{"compound": "ZnF2 (110) surface", "system": "ligand transfer F* + GaCl3 → Cl* + GaFCl2, which hands Cl to a top Zn atom (originally bonded to 5 F), 1.65 nm² cell", "method": "r2SCAN+rVV10", "length of the newly formed Cl-Zn bond in the product [Å]": 2.53}